DFT results

C₂H₂₀CuLi₂N₆O₂₂P₆ in P1̄, triclinic
functional: r2SCAN+U+rVV10
calculated E_g: 2.5 eV

La₅Sc₄Au₄ in I4/m, tetragonal
functional: r2SCAN meta-GGA
DOS at E_F: 0.86 per eV per atom

MnCoRuAl in F-43m
functional: r2SCAN meta-GGA
plasma energy ħω_p: 3.19 eV
√⟨v_F²⟩: 3.56 ×10⁵ m/s
electrical resistivity times electron MFP: 18.5 ×10⁻¹⁶ Ω m²

GaMoO₄ in I4₁md, tetragonal
functional: r2SCAN+U
absolute value of eQV_zz/h at the molybdenum nucleus: 3.09 MHz
highest ν_NQR(Mo): 0.909 MHz

URh5Zn2 in I4/mmm
functional: r2SCAN meta-GGA
L*: 82
colour parameter a*: 0.00
color parameter b*: -1
C* (CIELAB color): 1

Pd3Cu2Au2 in C2/m
functional: HSE06 hybrid DFT
calculated E_g: 0.0 eV

YPbSn in Cmcm, orthorhombic
functional: r2SCAN meta-GGA
V/N: 28 Å^3/atom

Sc5RuIn2 in Pbam
functional: r2SCAN meta-GGA
ε″ (interband, 3 eV): 14
ε″ (interband, 5 eV): 7.8

Ag4MnGe2S7 in Cc
functional: r2SCAN meta-GGA
bulk modulus: 56 GPa

Fe4Nb2O9 in Cc
functional: r2SCAN+U
electron band mass: 3.70 m0

ScIrGe in P4/nmm, tetragonal
functional: r2SCAN meta-GGA
N(E_F) including spin-orbit coupling: 0.30 per eV per atom

Ta₄Nb₂C₅ in C2/m, monoclinic
functional: r2SCAN meta-GGA
principal EFG component V_zz at the Ta site: 14.6 ×10²¹ V/m²
η of the EFG at Ta: 0.11
absolute value of eQV_zz/h at the tantalum nucleus: 1120 MHz
highest ν_NQR(Ta): 240 MHz
principal EFG component V_zz at the Nb site: 4.24 ×10²¹ V/m²
η of the EFG at Nb: 0.49

La₃Ir₂Ge₇ in Cmmm, orthorhombic
functional: r2SCAN meta-GGA
Ge 4s orbital occupancy per atom: 1.4
occupied Ge 4s band centre relative to E_F: -8.55 eV
Ge 4p orbital occupancy per atom: 2.6
occupied Ge 4p band centre relative to E_F: -3.07 eV

Co₃Pd in I4/mmm, tetragonal
functional: r2SCAN meta-GGA
elastic tensor component C11: 239 GPa
elastic tensor component C12: 171 GPa
elastic tensor component C13: 167 GPa
elastic tensor component C33: 280 GPa
elastic tensor component C44: 120 GPa
elastic tensor component C66: 144 GPa

C₁₂H₁₇NO₃S in P1̄, triclinic
functional: r2SCAN+rVV10
elastic tensor component C11: 31.8 GPa
elastic tensor component C12: 6.5 GPa
elastic tensor component C13: 6.9 GPa
elastic tensor component C22: 23.4 GPa
elastic tensor component C23: 9.0 GPa
elastic tensor component C33: 17.9 GPa

La₂Cu₇Zn₂Al in P2/m, monoclinic
functional: r2SCAN meta-GGA
hyperbolic bandwidth: 0.00 eV
average interband dielectric loss factor ε″ over the 800–2500 nm band: 50

ThV2Si2C in P4/mmm
functional: r2SCAN meta-GGA
absolute value of eQV_zz/h at the vanadium nucleus: 9.36 MHz
highest ν_NQR(V): 1.83 MHz
principal EFG component V_zz at the Si site: 2.20 ×10²¹ V/m²
η of the EFG at Si: 0.00
principal EFG component V_zz at the C site: 1.95 ×10²¹ V/m²
η of the EFG at C: 0.00

Er₂Ni₂Al in Immm, orthorhombic
functional: r2SCAN meta-GGA
hyperbolic bandwidth: 0.00 eV
average interband dielectric loss factor ε″ over the 800–2500 nm band: 37

MgMnAsO₆ in P3̄1c, trigonal
functional: r2SCAN+U
O 2p orbital occupancy per atom: 4.9
occupied O 2p band centre relative to E_F: -2.92 eV

Co21B6Sb2 in Fm-3m
functional: r2SCAN meta-GGA
total m_s (with SOC): 24.35 μB per formula unit

La₂Ni₄PtSb₃ in P4̄m2, tetragonal
functional: r2SCAN meta-GGA
intensity reflection coefficient at 450 nm: 39 %
intensity reflection coefficient at 550 nm: 45 %
intensity reflection coefficient at 633 nm: 49 %
intensity reflection coefficient at 650 nm: 50 %

Hf₂Se₃ in C2/m, monoclinic
functional: r2SCAN meta-GGA
real part of the dielectric function at 633 nm: -0.61
imaginary dielectric function ε_2(633 nm): 4.9

K₂LaBiTe₄ in P2/m, monoclinic
functional: r2SCAN+rVV10 shifted to the HSE06 gap
static refractive index n(0): 2.82
high-frequency dielectric constant: 7.97
index of refraction at 589 nm: 3.36
birefringence in the long-wavelength limit: 0.297
birefringence Δn at 589 nm: 0.642
direct absorption onset at α = 1 μm⁻¹: 2.34 eV

CsKCd₂As₂ in P4mm, tetragonal
functional: r2SCAN+rVV10
V/N: 30 Å^3/atom

Ba₂La₂O₅ in Pnma, orthorhombic
functional: r2SCAN meta-GGA
electron effective mass along the a axis: 0.58 m0
m_e*[001]: 0.59 m0
electron mass parallel to the b-axis: 0.66 m0

LaNiCuP₂ in I4̄m2, tetragonal
functional: r2SCAN meta-GGA
principal EFG component V_zz at the P site: 3.23 ×10²¹ V/m²
η of the EFG at P: 0.05

PbGaO(BO₃) in Pnma, orthorhombic
functional: r2SCAN meta-GGA
bandgap pressure coefficient α_P: -86.8 meV/GPa
calculated derivative of the band gap with respect to ln V: 5.78 eV
calculated logarithmic volume derivative of the minimum direct bandgap: 5.66 eV
K: 66.5 GPa

CaCu5-type ThCo₅
functional: r2SCAN meta-GGA
mass per unit volume: 10.3 g/cc

LaSc₃Fe in Pm3̄m, cubic
functional: r2SCAN meta-GGA
absorption cross section per particle volume (C_abs/V) for a small sphere immersed in water, 400 to 700 nm: 15 μm²/μm³
absorption cross section per particle volume (C_abs/V) for a small sphere immersed in water, 700 to 1350 nm: 5.9 μm²/μm³

Pd₃Se₄ in R3̄m, rhombohedral
functional: r2SCAN+rVV10
unscreened Drude ħω_p: 4.62 eV
lowest bare plasma energy over all polarisations: 3.44 eV
lowest plasmon energy: 18.08 eV
quasi-static Q_LSPR (−ε_1/ε_2) at 633 nm: 0.78
absorptance averaged over the solar spectrum in the opaque limit: 30 %
luminous transmittance of a 10 nm thick film: 23 %

CaHfRuO₆ in P3̄1c, trigonal
functional: r2SCAN meta-GGA
principal EFG component V_zz at the Ca site: -0.31 ×10²¹ V/m²
η of the EFG at Ca: 0.00
absolute value of eQV_zz/h at the calcium nucleus: 0.310 MHz
highest ν_NQR(Ca): 0.066 MHz
principal EFG component V_zz at the Hf site: 12.4 ×10²¹ V/m²
η of the EFG at Hf: 0.00

BaAl₄Se₇ in Pmn2₁, orthorhombic
functional: r2SCAN+rVV10 shifted to the HSE06 gap
refractive index n_a at 589 nm: 2.49
refractive index along the b axis at 589 nm: 2.46
refractive index n_c at 589 nm: 2.45